First-principles data

According to HSE06, interstitial P in zinc-blende ZnS in F-43m (in the lowest form on its migration path) (remark: a rival form or path lies close; not checked against measurements) has a ΔV_rel (q = -1, EF = EV) of 22.8 Å³ and a relaxation volume for q = -1, EF at the CBM of 12.7 Å³. At the r2SCAN+rVV10 level, the etch step (*Si)2SiCl2 + H2O(g) → (*Si)SiCl2(OH) + *SiH (H2O breaking the Si-Si back bond; once the site has reacted with 1 Cl2) on chlorine-passivated Si(100)-2×1 surface with one chlorine atom on each dimer atom (periodic slab with a lateral area of 1.18 nm²) (remark: includes the strain of a crowded layer) shows a bond length d_Si–O in the product for the bond formed in the reaction of 1.63 Å and a bond length d_Si–H in the product for the bond formed in the reaction of 1.48 Å. According to transition-state theory with Eckart tunneling on CCSD(T)//ωB97X-D3(BJ), Al(CH3)2Cl + CH3 → Al(CH3)2 + CH3Cl (abstraction, gas phase) (remark: this method's rates of abstraction were about tenfold off measurements) has a log10 of the high-pressure-limit rate constant (cm³ molecule⁻¹ s⁻¹) at 100 °C of -35.7, a log10 of the high-pressure-limit rate constant (cm³ molecule⁻¹ s⁻¹) at 200 °C of -30.8, a log10 of the high-pressure-limit rate constant (cm³ molecule⁻¹ s⁻¹) at 300 °C of -27.7 and a log10 of the high-pressure-limit rate constant (cm³ molecule⁻¹ s⁻¹) at 400 °C of -25.4. According to rev-vdW-DF2, SiH3(NMe2) adsorbed on Mo(110), with half a layer of O in threefold hollows (2×1) (coverage 0.89 per nm², intact) (remark: at best metastable, as a reacted form is lower in r2SCAN+rVV10) has a length of the shortest adsorbate-to-surface H-Mo bond of 1.89 Å. According to (RPA+rSE)@PBEsol//r2SCAN+rVV10, the reaction HF(g) → HF(surface, split or whole) on 4H-SiC(0001), with one H on each top Si atom, after adsorbing 3.1 HF per nm² (lateral cell area of 0.98 nm²) (remark: r2SCAN+rVV10 missed its lab check on metals; a rebuilt layer, which a real surface needn't reach; on the hexagonally stacked one of this polytype's two terraces) has an average reaction energy from zero to this coverage of -1.00 eV. According to PBEsol, the fcc Cu(111) / Si-terminated fluorite CoSi2(111) junction (listed from the bottom up, matched at 9:4 surface cells, strained by up to 0.5%, close-packed rows parallel) (remark: the same calculation in r2SCAN missed its lab check; an idealized interface) has a work of adhesion between the lower Cu and the upper CoSi2 of 2.80 J m-2. At the LAK on r2SCAN geometries level, a Zn atom (bonded to 4 O; 3.40 Å from the defect) at an O vacancy (charge +2; the missing O was bonded to 1 In and 3 Zn; nearest metals Zn at 2.4 Å, Zn at 2.4 Å, Zn at 2.4 Å, In at 2.6 Å and Zn at 3.1 Å) in amorphous mixed oxide of indium, gallium and zinc in the atomic proportions 1:1:4 (remark: such values missed their lab check; a learned potential made the glass; includes a lasting rearrangement of the glass) shows a ⁶⁷Zn quadrupolar coupling constant C_Q of 20.4 MHz. At the transition-state theory on rev-vdW-DF2//r2SCAN+rVV10 (no better than guessing on published processes) level, the initial uptake of trimethylaluminium after the inhibitor acetic acid (100 Pa; a layer with a one-molecule gap in each cell wherever it stays) on bare Cu(111) surface relative to amorphous Al2O3 with 7.2 OH nm⁻² (precursor pressure of 10 Pa) (remark: this method missed its lab check on sticking probabilities; first steps on ideal surfaces, not a film's selectivity; one patch of a glass that a learned potential made; the limits are for a further step that takes 1 s or no time; the slab has a lower form; this approach missed its lab check on selectivity; uptake on Al2O3 is rough; uptake on Cu(111) is rough) shows a lower bound on log10 of the ratio of uptake rates, Cu(111) to Al2O3, at 350 °C of -2.4 and an upper limit of the common logarithm of the uptake rate on Cu(111) divided by that on Al2O3, 350 °C of 3.7. At the transition-state theory on HSE06-D3(BJ)//r2SCAN+rVV10 level, the reaction O-H* + MoO2Cl2 → O-MoO2Cl* + HCl at a full inhibitor layer of hexafluoroacetylacetone (enol) (bound by Hhfac + OH* → C5HO2F6* + H2O; 2.7 per nm²) on amorphous Al2O3 with 7.2 OH per 100 Å² of surface (10 Pa gas pressure, 1.11 nm² cell) (remark: not checked against measurements; one patch of a glass that a learned potential made; the slab has a lower form; with estimated vibrations) shows a log10(net TOF / s⁻¹) at 250 °C, without competing reactions of -10.5, a log10(net TOF / s⁻¹) at 400 °C, without competing reactions of -8.4 and a log10(net TOF / s⁻¹) at 550 °C, without competing reactions of -7.0. According to scalar-relativistic CCSD(T), a free pair of neutral magnesium and lanthanum atoms (lowest state found, referenced to the free atoms) (remark: not checked against measurements; less sure, as one determinant describes the pair poorly) has an energy relative to the separated atoms at R = 2.4 Å of 1.318 eV. According to r²SCAN, an In atom (bonded to 6 O; 3.70 Å from the defect) at an O vacancy (charge 0; the missing O was bonded to 2 In, 1 Ga and 1 Zn; nearest metals Zn at 1.7 Å, Ga at 1.7 Å, In at 2.6 Å, In at 3.0 Å and In at 3.7 Å) in amorphous In-Ga-Zn oxide (In:Ga:Zn = 3:2:1) (remark: not checked against measurements; a learned potential made the glass; with the core hole its sign may differ) has an initial-state In 1s core-level shift (CLS) from the mean In binding energy in the defect-free film of -0.23 eV and an initial-state ΔBE(In 1s) vs. the same atom without the defect of 0.10 eV. According to r2SCAN-D4//ωB97X-D3(BJ), the gas-phase dissociative ionization e⁻ + Co(PF3)3 → Co(PF3)2⁺ + PF3 + 2 e⁻ (remark: not checked against measurements) has a 0 K thermochemical threshold energy of 8.70 eV. At the PBEsol level, Cu 5-atom cluster supported on TiN(111) with a complete NH layer occupying the next layer of N sites (minimum-energy configuration found, non-reacted with the surface) (remark: the same calculation in r2SCAN+rVV10 missed its lab check; an idealized termination) shows an Eb = [n E_adatom/slab − E_cluster/slab − (n − 1) E_slab]/n of 0.18 eV, a single-atom removal energy, referenced to an isolated adatom on the surface of 0.35 eV, an energy per atom above the bulk-metal reference of 1.53 eV, an average energy per atom needed to remove all atoms of the cluster from the surface to vacuum as free atoms of 2.54 eV and a ΔE of fission into supported clusters of size 3 and 2 of 0.44 eV. At the r2SCAN + T-matrix and Boltzmann transport level, an arsenic dopant on an aluminum site in AlN (charge state +2, free-carrier scattering neglected, directionally averaged) (remark: this method missed its lab check on dopants that give free carriers; the defect's scattering is probably a little low) shows a lattice thermal conductivity κL (300 K, 1e17 defects/cm³) of 344 W/mK, a kL (300 K, defect conc. 1e18 cm⁻³) of 340 W/mK, a phonon thermal conductivity at room temperature and a defect density of 1 × 10¹⁹ cm⁻³ of 305 W/mK, a κL at room temperature with 1 × 10²⁰ defects/cm³ of 180 W/mK and a κL at room temperature with 1 × 10²¹ defects/cm³ of 64.4 W/mK. At the r2SCAN+rVV10 level, Mg-doped monoclinic Hf0.5Zr0.5O2 (P21/c) with Mg on 3.12% of cation sites and charge-compensating vacancies on 1.56% of O sites (in-plane lattice fixed to the polar phase's (001) plane at -2% biaxial strain, most stable orientation of this phase, one Zr16Hf15MgO63 special quasirandom structure) shows a Bader charge of Mg (average) of 1.76 e, a Bader charge of Hf (average) of 2.71 e, a Bader charge of Zr (average) of 2.67 e and a Bader charge of O (average) of -1.35 e. At the r²SCAN level, interstitial O in a stack of monoclinic HfO2(010) between Mo(110) electrodes with 5.6 more O per nm² (within the electrode, d = 3.3 Å from interface 1, 9.4×10¹³ cm^-2) (remark: one site in one model; only its sign was checked against measurements) shows a shift in electron barrier height (positive if the EWF increases) of 0.00 eV.